First-principles data

When Pt<sub>4</sub>La<sub>3</sub>Ge<sub>2</sub> (No. 12) is calculated with DFT (r2SCAN), the shortest interatomic distance d<sub>min</sub> is 2.453 angstrom.

When PdNb (No. 12) is calculated with DFT (r2SCAN), the shortest interatomic distance d<sub>min</sub> is 2.694 angstrom.

When BiIrP (No. 14) is calculated with DFT (r2SCAN), the shortest interatomic distance d<sub>min</sub> is 2.347 angstrom.

We ran DFT (r2SCAN) on SnPt<sub>2</sub>SrAs (No. 11) and found that its shortest interatomic distance d<sub>min</sub> is 2.494 angstrom.

When In<sub>5</sub>Ni<sub>6</sub>Mg (No. 12) is calculated with DFT (r2SCAN), the shortest interatomic distance d<sub>min</sub> is 2.639 angstrom.

When ordered In<sub>0.25</sub>Al<sub>0.75</sub>Sb (No. 8) is calculated with hybrid DFT (HSE06), the shortest interatomic distance d<sub>min</sub> is 2.649 angstrom.

When Ga<sub>2</sub>La<sub>5</sub> (No. 15) is calculated with DFT (r2SCAN), the shortest interatomic distance d<sub>min</sub> is 3.132 angstrom.

When SnAg<sub>2</sub>Pd<sub>3</sub> (No. 10) is calculated with DFT (r2SCAN), the shortest interatomic distance d<sub>min</sub> is 2.714 angstrom.